Simulation summary

r2SCAN+rVV10//rev-vdW-DF2 run on reaction Ru(acac)2(CO)2* → Ru(CH3C(O)CHC(CH2)O)(acac)(CO)2* + H* on Ru(10-15) precovered with 8.9 H per nm², 1.69 nm² cell, acac: acetylacetonate (remark: the same calculation in rev-vdW-DF2 missed its lab check on clean surfaces' barriers; any barrier to entering the layer is left out) finished: E_TS − E(gas-phase reactant) = -2.71 eV